| formula | space group | functional | remark | result |
|---|---|---|---|---|
| intermetallic Ca₂Ir₅Ga₄ | Fmmm, #69 | r²SCAN | - | elastic constant (C11) 233 GPa; elastic constant (C12) 79.8 GPa; elastic constant (C13) 126 GPa; elastic constant (C22) 172 GPa; elastic constant (C23) 108 GPa; elastic constant (C33) 218 GPa |
| Sc₃RhPdGa₃Ge | P6̄, #174 | r²SCAN | - | elastic constant (C11) 178 GPa; elastic constant (C12) 73.0 GPa; elastic constant (C13) 99.4 GPa; elastic constant (C33) 142 GPa; elastic constant (C44) 68.3 GPa |
| Hf₂Fe₂RhIrAl₂ | P4̄m2, #115 | r²SCAN | - | elastic constant (C11) 374 GPa; elastic constant (C12) 122 GPa; elastic constant (C13) 126 GPa; elastic constant (C33) 370 GPa; elastic constant (C44) 126 GPa; elastic constant (C66) 122 GPa |
| intermetallic MgIrPtZn | F4̄3m, #216 | r²SCAN | - | elastic constant (C11) 251 GPa; elastic constant (C12) 147 GPa; elastic constant (C44) 114 GPa |
| yttrium zirconium nitride Y₂Zr₂N₃ | C2/m, #12 | r²SCAN | - | elastic constant (C46) 3.2 GPa |
| La6SnO12 | P-1 | r²SCAN | - | elastic constant (C24) -7.2 GPa; elastic constant (C25) -1.9 GPa; elastic constant (C26) 1.1 GPa; elastic constant (C34) -0.1 GPa; elastic constant (C35) 1.3 GPa; elastic constant (C36) -1.5 GPa |
| intermetallic Mg₆Pd₂Ag | P3̄m1, #164 | r²SCAN | - | elastic constant (C11) 123 GPa; elastic constant (C12) 52.6 GPa; elastic constant (C13) 33.4 GPa; elastic constant (C33) 127 GPa; elastic constant (C44) 19.5 GPa; elastic constant (C14) -16.1 GPa |
| TaTe2 | C2/m | r²SCAN+rVV10 | - | elastic constant (C44) 5.9 GPa; elastic constant (C55) 7.6 GPa; elastic constant (C66) 54.0 GPa; elastic constant (C15) 0.0 GPa; elastic constant (C25) 2.3 GPa; elastic constant (C35) -0.5 GPa |
| LiBC₂O₄F₂ | Cmcm, #63 | r²SCAN | - | elastic constant (C11) 52.7 GPa; elastic constant (C12) 6.5 GPa; elastic constant (C13) 9.1 GPa; elastic constant (C22) 49.2 GPa; elastic constant (C23) -0.6 GPa; elastic constant (C33) 36.5 GPa |
| SnP₂O₆F₂ | P3̄, #147 | r²SCAN+rVV10 | - | elastic constant (C15) -1.5 GPa |
| Pr₂Ta₂O₇Cl₂ | C2/m, #12 | r²SCAN | - | elastic constant (C44) 58.2 GPa; elastic constant (C55) 44.1 GPa; elastic constant (C66) 70.9 GPa; elastic constant (C15) -22.2 GPa; elastic constant (C25) -1.2 GPa; elastic constant (C35) -19.0 GPa |
| magnesium vanadium oxide MgV₆O₁₅ | P1, #1 | r²SCAN+U | - | elastic constant (C44) 29.8 GPa; elastic constant (C55) 39.8 GPa; elastic constant (C66) 47.8 GPa; elastic constant (C14) -9.8 GPa; elastic constant (C15) 12.7 GPa; elastic constant (C16) 8.2 GPa |
| hafnium titanium boride HfTi₂B₄ | Immm, #71 | r²SCAN | - | elastic constant (C11) 585 GPa; elastic constant (C12) 101 GPa; elastic constant (C13) 54.6 GPa; elastic constant (C22) 445 GPa; elastic constant (C23) 113 GPa; elastic constant (C33) 514 GPa |
| magnesium rhodium antimonide Mg₂Rh₃Sb₂ | R3m, #160 | r²SCAN | - | elastic constant (C11) 233 GPa; elastic constant (C12) 91.1 GPa; elastic constant (C13) 82.3 GPa; elastic constant (C33) 218 GPa; elastic constant (C44) 64.8 GPa; elastic constant (C14) 2.0 GPa |
| yttrium silver sulfide YAg₅S₄ | Immm, #71 | r²SCAN | elastically unstable | elastic constant (C44) 12.6 GPa; elastic constant (C55) 8.8 GPa; elastic constant (C66) -16.2 GPa |
| intermetallic Ca₂Ni₅Zn₅ | Pmmm, #47 | r²SCAN | - | elastic constant (C44) 48.7 GPa; elastic constant (C55) 51.5 GPa; elastic constant (C66) 65.8 GPa |